MnO2 in P2/m (transition: Curie) was studied in r²SCAN+U fit to orders, Monte Carlo, where its TC from Jij fitted to energies of spin configurations equals 90 K. CuMnF6 in P-1 was studied in r²SCAN+U, where its calculated band gap equals 0.51 eV. CuAl2PN4 in I-42m was studied in r²SCANh, where its net magnetization equals 0.00 μB/atom. Within r²SCAN+rVV10 with independent particles and HSE06's gap, at long wavelengths, LuWN3 in R3c (gap: HSE06, wavelength: 589, thickness: 500) is found to have an independent-particle refractive index in the long-wavelength limit of 3.19 and a static birefringence Δn (IPA) of 0.417. Within r²SCAN+U, fluorite-type MnF2 is found to have a largest local moment of 4.40 Bohr magnetons, a magnetization of 0.00 T and an energy by which FM order is favored over the best competing order of -6.8 meV per magnetic atom. As measured, MnF2 (rutile, P42/mnm) has an ordered moment of 5 μB (for Mn). Lu2AsS in I41/amd was studied in DFT (r2SCAN), where its net magnetization equals 0.00 μB/atom. CsGa27Ge25Te26 in R3 was studied in r²SCAN+rVV10, where its E_form equals -0.28 eV atom⁻¹. orpiment (As2S3) was studied in r²SCAN+D4, where its E_form equals -0.17 eV atom⁻¹. In the lab, As2S3 (P21/c) shows a formation enthalpy of -85.8 kJ/mol (α, orpiment, 298.15 K). defect chalcopyrite HgAl2Se4 in I-4 was studied in r²SCAN+rVV10, where its net magnetization equals 0.00 μB/atom. Within r²SCAN+rVV10, BaNi2P2 in I4/mmm is found to have a net magnetization of 0.00 μB/atom. Within r²SCAN+rVV10, 3R-NbS2 is found to have a maximum spin polarization of the current over all directions of 0.0 %, a largest altermagnetic splitting between spin-up and spin-down bands of 0.00 eV and an average altermagnetic spin splitting of 0.000 eV. (POCl3)(Cl2) in Cm was studied in PBE+D3, where its net magnetization equals 0.00 μB/atom. Hf5CuAl2 in I4/mcm was studied in DFT (r2SCAN), where its ρ equals 10.86 g/cm3, its energy relative to competing phases equals 96 meV per atom, its cohesion energy equals 5.58 eV atom⁻¹ and its electronic DOS g(EF) equals 0.77 per eV per atom. wurtzite-derived Mg2PN3 was studied in DFT (PBE), where its net magnetization equals 0.00 μB/atom. Within r²SCAN+rVV10, TiMo in Pm-3m is found to have a ρ of 7.68 g/cm3, a cohesion energy of 5.46 eV atom⁻¹ and an electronic DOS g(EF) of 1.79 per eV per atom. RbGdPt4 in F-43m was studied in DFT (r2SCAN), where its E_form equals -0.62 eV atom⁻¹. SrCa2PN in Pnma was studied in hybrid DFT (HSE06), where its calculated band gap equals 1.82 eV. RbPbSb in P63mc was studied in r²SCAN+rVV10, where its E_form equals -0.41 eV atom⁻¹. ScCoSi in P4/nmm was studied in DFT (r2SCAN), where its bulk modulus B equals 127 GPa. Within DFT (r2SCAN), Bi2Ti2O7 in Fd-3m is found to have a ρ of 7.56 g/cm3, an energy relative to competing phases of 56 meV per atom and a cohesion energy of 5.45 eV atom⁻¹. EuRhB in I4/mmm was studied in DFT (PBE), where its E_form equals -0.38 eV atom⁻¹. Within DFT (PBEsol), CaB2O4 in C2/c is found to have an isochoric thermal pressure coefficient γV at 300 K calculated with PBEsol of 2.24 MPa/K. ordered In0.2Al0.8As in Cc was studied in r²SCAN+rVV10, where its volume equals 23.7 Å³/atom. Li4Cr2O7(O2) in P1 (non-spin-polarized) was studied in DFT (PBE), where its volume equals 11.7 Å³/atom. SrBC2I in P21 was studied in DFT (r2SCAN), where its E_form equals -0.80 eV atom⁻¹. AgS4 in C2/c was studied in DFT (PBE), where its calculated band gap equals 1.27 eV. Within r²SCAN+rVV10, Ba2GeTe4 in I-42m is found to have a ρ of 5.32 g/cm3 and a cohesion energy of 3.81 eV atom⁻¹. NiCrF6 in R-3 was studied in DFT (r2SCAN), where its ρ equals 4.09 g/cm3, its energy relative to competing phases equals -47 meV per atom and its cohesion energy equals 4.25 eV atom⁻¹. Within DFT (r2SCAN), CeRu3Si2 in P6/mmm is found to have a ρ of 8.50 g/cm3, an energy relative to competing phases of 94 meV per atom, a cohesion energy of 6.06 eV atom⁻¹ and an electronic DOS g(EF) of 0.73 per eV per atom. Within DFT (PBE), Dy2ReOsB4 in Pmn21 is found to have an E_form of -0.54 eV atom⁻¹. CuBeAs in F-43m was studied in hybrid DFT (HSE06), where its calculated min. direct gap equals 1.98 eV. K4Ra2PbAs4 in P63cm was studied in hybrid DFT (HSE06), where its calculated min. direct gap equals 0.83 eV.